Calculated properties

crystal; case; method; Al–Cl distance (bond formed in the reaction) [Å]; Al-Cl Mayer bond order (bond formed by the reaction)
intermediate in the gas-phase exchange of ligands between WCl₆ and AlI₃ to give WCl₅I and AlClI₂; singlet, both breaking and forming bonds present, off the reaction path; ωB97X-D3(BJ); 2.21; 0.79